Simulation summary

B3N2P [Imm2] by PBE (remark: without LO-TO splitting) => highest-frequency Γ mode without LO–TO splitting 984 1/cm